Calculated properties

When the HfVO4 (001) surface (C2/m) (O termination above O and HfV, from the bulk band edges) is calculated with r2SCAN+U, the ionization energy is 6.49 eV.

When the Sr2Mg(BO3)2 (11-2) surface (C2/m) (2 O termination above Sr, from the bulk band edges) is calculated with r2SCAN, the ionization energy is 5.49 eV.

When the BaGe4O9 (10-11) surface (P321) (half a plane of O termination above Ge, from the bulk band edges) is calculated with HSE06, the ionization energy is 8.75 eV.

We ran r2SCAN on the ordered Mg0.5Hg0.5S (10-14) surface (R3m) (half a plane of MgHg termination above S, from the bulk band edges) and found that its ionization energy is 6.50 eV.

When the cubic perovskite KMnF3 (210) surface (half a plane of KF termination above MnF2, from the bulk band edges) is calculated with HSE06, the ionization energy is 5.36 eV.

We ran r2SCAN+U on the WSi2O6 (100) surface (C2/c) (2 O termination above Si, from the bulk band edges) and found that its ionization energy is 5.51 eV.

We ran HSE06 on the Ba2Sb2O2Se3 (31-1) surface (C2/m) (O termination above Se, from the bulk band edges) and found that its ionization energy is 4.12 eV.

When the (010) surface of YAsP4 (P21/m) (ending in YAs over P, from the bulk band edges) is calculated with HSE06, the ionization energy is 4.90 eV.

We ran HSE06 on the wolframite-type MgMoO4 (001) surface (O termination above O and MgMo, from the bulk band edges) and found that its ionization energy is 8.96 eV.

We ran r2SCAN on the SrMgAsF (102) surface (P4/nmm) (MgF termination above As, from the bulk band edges) and found that its ionization energy is 4.12 eV.

We ran r2SCAN on the Zn3P2S8 (001) surface (P-4n2) (half a plane of Zn termination above Zn and 2 S, from the bulk band edges) and found that its ionization energy is 6.88 eV.

When the (010) surface of Ba2VN3 (Cmce) (ending in Ba over N, from the bulk band edges) is calculated with HSE06, the ionization energy is 2.32 eV.

We ran r2SCAN on the La2Te4O11 (001) surface (C2/c) (half a plane of O termination above Te, from the bulk band edges) and found that its ionization energy is 5.76 eV.

When the K4B10O15(OH)4 (110) surface (C2/c) (half a plane of O termination above H, O (out of B2O5), B (out of KB2OH), O (out of 3 O), half a plane of B, 2 O (out of 3 O), KBOH (out of KB2OH), B2O4 (out of B2O5), BH, B, half a plane of O and K2BO3, from the bulk band edges) is calculated with r2SCAN, the ionization energy is 7.62 eV.

When the Zn2SnSiAs4 (001) surface (I-4) (half a plane of As termination above ZnSi, from the bulk band edges) is calculated with HSE06, the ionization energy is 5.59 eV.

When the (010) surface of RhSiTe (P21/c) (ending in Si over Te, from the bulk band edges) is calculated with HSE06, the ionization energy is 5.57 eV.